DFT results

With DFT-r2SCAN, we obtain for rhombohedral CuAu₄Al₂ (R3̄m, No. 166) (remark: metallic, and in good metals electrons carry most of the heat) a bulk modulus divided by modulus of rigidity of 4.29, a longitudinal sound velocity vL of 3.64 km s⁻¹, a S-wave velocity VS of 1.53 km s⁻¹, a Debye-averaged speed of sound of 1.74 km s⁻¹, a Debye temp. of 203 K and a minimum phonon thermal conductivity of 0.58 W/(m·K).
Calculations on monoclinic SmYBr₃ (C2/m, No. 12) with r2SCAN+rVV10 yield a splitting of the top two valence bands of 0.15 eV.